Simulation summary

AlTa<sub>4</sub>C<sub>3</sub> [P6<sub>3</sub>/mmc], substitutional Ge impurity at the C site (site 1 of 2), x_Ge = 16.7% by M11-L => density of states within about 0.4 eV of the Fermi level 0.452 states/eV per atom
Ac<sub>2</sub>PH<sub>2</sub>Br [P-3m1], substitutional Te impurity at the Br site, 1-in-4 replacement by HSE06 => computed widest gap near the Fermi level 2.185 eV, computed gap between filled and empty levels 0.000 eV
Zn<sub>2</sub>AuLa<sub>3</sub> [P4/mmm], (110) face, slab thickness = 10.5 Å by r2SCAN+SOC => work function 2.88 eV
Au6CuAl2 [Fmmm] by r2SCAN => density of states within about 0.4 eV of the Fermi level 0.285 states/eV per atom
AlZr<sub>3</sub>C<sub>2</sub> MAX phase, substitutional Sc impurity at the Zr site (3-fold site), x_Sc = 16.7% by HSE06 => density of states within about 0.4 eV of the Fermi level 0.273 states/eV per atom
BeGeN<sub>2</sub> [Pna2<sub>1</sub>] by r2SCAN+rVV10 => energy of formation -0.83 eV per atom
InIr<sub>4</sub>Sr<sub>2</sub>Ge<sub>3</sub> [C222] by HSE06 => density of states within about 0.4 eV of the Fermi level 0.344 states/eV per atom
Cu<sub>8</sub>Sb [I4/mmm] by PBEsol => density of states within about 0.2 eV of the Fermi level 0.342 states/eV per atom, shear modulus (Hill average) 42.04 GPa, Young's modulus (Hill average) 115.2 GPa, elastic constant C11 220.1 GPa, elastic constant C12 89.68 GPa, elastic constant C13 130.1 GPa
Ga<sub>4</sub>N<sub>3</sub>As [Cm], substitutional Mg impurity at the Ga site (next to 3 N), 1-in-16 replacement by MACE-MPA-0 (machine-learned potential) => substitution energy -0.73 eV
Ga<sub>3</sub>AuNi<sub>4</sub> [P4/mmm], neutral Au antisite on the Ga site (site 1 of 3), 32 atoms per supercell, pure elements as reference by MACE-MPA-0 (machine-learned potential) => defect formation energy 0.94 eV
Al2In2AsSb3 [C2] by r2SCAN => computed band gap 0.85 eV
Al<sub>2</sub>In<sub>2</sub>P<sub>3</sub>As [Cmm2], neutral Al antisite on the In site, 32 atoms per supercell, pure elements as reference by r2SCAN => defect formation energy -0.66 eV
Mg25Mn2Se27 [I-4m2], middle pair by MACE-MPA-0 (machine-learned potential) => interaction energy of the pair (negative for attraction) 0.006 eV
beta-Y2Si2O7 [C2/m], Nb substituting for Si, 1 in 6 by HSE06 (remark: doubtful: two programs disagree under PBEsol) => largest spin moment on one atom 0.474 μB
Al2GeS [I-42d], (110) surface, 7.9 Å film by r2SCAN => surface energy 0.77 J/m²
ScSb<sub>5</sub>Se<sub>6</sub>Te<sub>3</sub> [Cm] by TM => computed smallest direct gap 0.696 eV